First-principles data

| crystal | space group | functional | result |
|---|---|---|---|
| NiAs-type PtSb | - | r2SCAN | ρ_calc 12.57 g/cm3; formation energy with respect to competing phases 10 meV atom⁻¹; cohesion energy 4.52 eV per atom; total density of states (TDOS) at EF 0.43 per eV per atom |
| orthorhombic nickel tantalate (NiTa₂O₆) | Pbcn | HSE06, on the structure from r2SCAN, of the electrons alone, at long wavelengths | refractive index 2.203; Δn 0.039 |
| tetragonal AlNi₄Zn₃ | I4/mmm | r2SCAN | net spin moment 0.00 Bohr magnetons per atom |
| orthorhombic F₂₀Pb₇Sb₂ | Imm2 | r2SCAN+rVV10 | bulk elastic modulus 56 GPa |